Co2Hf2NbN5 (P21/m, no. 11); DFT-r2SCAN; magnetization M 0.00 μB/atom
ZnCo2MnO4 (Amm2); r2SCAN+U; magnetization M 0.00 μB/atom
Tl4SnS3 (P4/ncc, no. 130); r2SCAN+rVV10; magnetization M 0.00 μB/atom
Ga6Se (P4/mmm, no. 123); DFT-r2SCAN; magnetization M 0.00 μB/atom
Ta3Ni2Ga (P-1, no. 2); DFT-r2SCAN; magnetization M 0.00 μB/atom
PrPtPb (F-43m, no. 216); DFT-PBEsol (remark: 4f moments left out); magnetization M 0.00 μB/atom
Zr3W2N3 (P4/nmm, no. 129); DFT-r2SCAN; magnetization M 0.00 μB/atom
Rb3Bi2CuS5 (P2/c, no. 13); r2SCANh; magnetization M 0.00 μB/atom
CaFe2ScN3 (R3m, no. 160); DFT-r2SCAN; magnetization M 0.00 μB/atom
B17C5 (P1); DFT-r2SCAN; magnetization M 0.00 μB/atom
LiV3OF11 (P21, no. 4); r2SCAN+U+rVV10 (remark: the magnetic order is undecided); magnetization M 0.00 μB/atom
Nb2Cr4C3 (P4/mmm, no. 123); DFT-r2SCAN; magnetization M 0.15 μB/atom
Bi2CuCoO6 (P21/c, no. 14); r2SCAN+U+rVV10; magnetization M 0.00 μB/atom
lithium molybdenum selenide (P-3, no. 147); r2SCAN+rVV10; magnetization M 0.00 μB/atom
CoMnF6 (P-1, no. 2); r2SCAN+U; magnetization M 0.00 μB/atom
PbAlF7 (Imma, no. 74); DFT-r2SCAN; magnetization M 0.00 μB/atom